compound; space group; functional; remark; enthalpy of formation [eV/atom]; measured
CaO3Sb; No. 221; r2SCAN; -; -1.93; -
CoLaMn; No. 74; AM05; doubtful: it includes the strain energy of another functional's geometry; 0.14; -
Cs2MgAsI; Ima2; PET-OMat-S (machine-learned potential); -; -0.85; -
ordered Hf0.5Zr0.5NbO4; No. 25; PBE+D3(BJ); -; -2.95; -
GeN2OSi; No. 9; PBE; doubtful: it includes the strain energy of another functional's geometry; -0.99; -
ordered Mg0.75Zn0.25S; No. 65; PBE+D3; -; -1.30; -
ordered GeS0.5Se0.5; No. 31; rev-vdW-DF2; -; -0.31; -
fluorite-type lanthanum dihydride; No. 225; PET-OMat-S (machine-learned potential); -; -0.66; formation enthalpy -49.6 kcal/mol (dissociation pressure)
CdGa2O6Zn2; No. 160; r2SCAN; doubtful: it includes the strain energy of another functional's geometry; -1.67; -
O6Pb2RuZr; No. 123; MACE-MPA-0 (machine-learned potential); -; -1.80; -
ClInLiN; No. 160; LDA; doubtful: it includes the strain energy of another functional's geometry; -0.83; -
ordered Hf0.5Zr0.5WNb; No. 44; SevenNet-0 (machine-learned potential); -; -0.07; -